Computed values

## KMn4NCl6 [Pm]
r²SCAN+U results
largest site-resolved magnetic moment: 3.91 μB
magnetization: 0.00 T
magnetic energy difference ΔE = E_other − E_FM (lowest-energy other order): -125 meV per magnetic atom

## LiCrTiO4 (lithium chromium titanate) [P4122]
r²SCAN+U results
largest site-resolved magnetic moment: 2.40 μB
magnetization: 0.00 T
magnetic energy difference ΔE = E_other − E_FM (lowest-energy other order): -22 meV per magnetic atom

## AlOsMn [P3m1]
DFT (r2SCAN) results
largest site-resolved magnetic moment: 3.42 μB
magnetization: 0.00 T
magnitude of the spin polarisation P at the Fermi energy: 0.0 %
magnetic energy difference ΔE = E_other − E_FM (lowest-energy other order): -110 meV per magnetic atom

## U3Si2 (triuranium disilicide) [Pbam]
DFT-PBE results
largest site-resolved magnetic moment: 0.51 μB
magnetization: 0.22 T
magnitude of the spin polarisation P at the Fermi energy: 0.0 %
magnetic energy difference ΔE = E_other − E_FM (lowest-energy other order): 101 meV per magnetic atom